With r2SCAN with HSE06 band edges, we obtain for Li on Zn's site in MgZn4O5 (space group P3m1) (site 1a at 0 0 0.4, in the growth that favours it most) (remark: further charges may be stable) a formation energy (charge -1, Fermi level at VBM) of 2.00 eV.
Calculations on gallium replacing titanium (Ga<sub>Ti</sub>) in MgAl<sub>2</sub>TiO<sub>6</sub> (space group R3, No. 146) (growth conditions most conducive to defect formation) with r2SCAN with HSE06 band edges (remark: further charges may be stable) yield a formation energy (charge +1, Fermi level at VBM) of 1.93 eV, a formation energy (charge 0, Fermi level at VBM) of 1.55 eV and a formation energy (charge -1, Fermi level at VBM) of 3.05 eV.
Calculations on the magnesium self-interstitial (Mg<sub>i</sub>) in Mg<sub>3</sub>P<sub>2</sub> (space group Ia-3, No. 206) (growth conditions most conducive to defect formation) with r2SCAN with HSE06 band edges (remark: further charges may be stable) yield a formation energy (charge +2, Fermi level at VBM) of -2.84 eV, a formation energy (charge +1, Fermi level at VBM) of -0.76 eV and a formation energy (charge 0, Fermi level at VBM) of 1.45 eV.
With r2SCAN with HSE06 band edges, we obtain for magnesium replacing indium (Mg<sub>In</sub>) in InGaN<sub>2</sub> (space group Pmc2<sub>1</sub>, No. 26) (assuming phase equilibrium with the bulk decomposition products) a formation energy (charge 0, Fermi level at VBM) of 1.71 eV and a formation energy (charge -1, Fermi level at VBM) of 1.76 eV.
With r2SCAN with HSE06 band edges, we obtain for magnesium replacing yttrium (Mg<sub>Y</sub>) in YB<sub>3</sub>O<sub>6</sub> (space group Ibam, No. 72) (growth conditions most conducive to defect formation) (remark: further charges may be stable) a formation energy (charge +1, Fermi level at VBM) of 3.67 eV, a formation energy (charge 0, Fermi level at VBM) of 3.16 eV and a formation energy (charge -1, Fermi level at VBM) of 4.54 eV.
With r2SCAN with HSE06 band edges, we obtain for an oxygen-site vacancy (V<sub>O</sub>) in In<sub>12</sub>Ga<sub>4</sub>Ir<sub>2</sub>O<sub>15</sub> (space group Pnn2, No. 34) (4c site (0.2, 0.56, 0.23), most favorable growth conditions for this defect) (remark: By its imaginary polar vibration the perfect crystal would distort at 0 K, and these numbers are for the undistorted form) a formation energy (charge +2, Fermi level at VBM) of -1.97 eV, a formation energy (charge +1, Fermi level at VBM) of -0.41 eV, a formation energy (charge 0, Fermi level at VBM) of 0.94 eV, a formation energy (charge -1, Fermi level at VBM) of 3.52 eV and a formation energy (charge -2, Fermi level at VBM) of 6.21 eV.
Calculations on Ga vacancy in Ga2GeSe (space group I-42d) (in the growth that favours it most) with r2SCAN with HSE06 band edges yield a formation energy (charge +3, Fermi level at VBM) of 2.94 eV, a formation energy (charge +2, Fermi level at VBM) of 2.47 eV, a formation energy (charge +1, Fermi level at VBM) of 1.99 eV, a formation energy (charge -1, Fermi level at VBM) of 2.54 eV, a formation energy (charge -2, Fermi level at VBM) of 3.62 eV and a formation energy (charge -3, Fermi level at VBM) of 4.92 eV.
Calculations on chromium replacing gallium (Cr<sub>Ga</sub>) in Sr<sub>2</sub>GaGeN (space group P2<sub>1</sub>/m, No. 11) (growth conditions most conducive to defect formation) with r2SCAN with HSE06 band edges yield a formation energy (charge +2, Fermi level at VBM) of 2.89 eV, a formation energy (charge +1, Fermi level at VBM) of 1.96 eV, a formation energy (charge 0, Fermi level at VBM) of 1.95 eV and a formation energy (charge -1, Fermi level at VBM) of 2.50 eV.